Simulation summary

## gallium nitride (space group P6$_3$mc), decohesion at a (10$\bar{1}$0) layer of phosphorus atoms substituting for nitrogen, hexagonal wurtzite, phosphorus at 1.51 atoms per nm² or 1 per 4 primitive cells in the plane, uncharged cell, split between atomic planes 1.84 Å apart exposing Ga and N on both surfaces, P on the relaxed free surface after separation
DFT-r2SCAN results
partial charge on phosphorus from Bader analysis: -0.86 e
closest P-Ga contact: 2.22 angstrom
height of phosphorus relative to the outermost substrate atom: 0.81 angstrom

## Ru(0001)-p(2×2)-O (θ = 1/4, hcp sites), P atom (bonded to 3 Cl, and to Ru of the surface) of intact adsorbed PCl3, adsorption density 0.99 nm⁻²
r2SCAN on r2SCAN+rVV10 geometries results
remark: at best metastable, as a reacted form is lower
Q$_{Bader}$ of P (ground state): 1.56 e
QTAIM charge of P in the presence of the core hole, including the hole's charge: 0.64 e
Bader electrons gained by the adsorbate upon core-hole creation (overestimates the charge transfer): 1.00

## zinc-blende InP (space group F-43m), N on P's site next to Si on In's site, charge +1
DFT-r2SCAN results
P Bader charge averaged over 3 atoms located 2.8 Å from the center of the defect: -1.01 e
In Bader charge averaged over 3 atoms located 2.9 Å from the center of the defect: 0.94 e
P Bader charge averaged over 6 atoms located 4.3 Å from the center of the defect: -0.82 e
In Bader charge averaged over 2 atoms located 4.3 Å from the center of the defect: 0.82 e
In Bader charge averaged over 2 atoms located 5.1 Å from the center of the defect: 0.83 e

## 4H-silicon carbide, P–Be defect pair (P$_\text{C}$–Be$_\text{Si}$), 4H polytype, charge -1, on the Si site with 4 C at 1.89 to 1.90 Å and the C site with 4 Si at 1.89 Å, atom: P with 1 Be at 2.05 Å and 3 Si at 2.14 Å, part of the defect
DFT-r2SCAN results
QTAIM atomic charge of P in the ground state: -1.99 e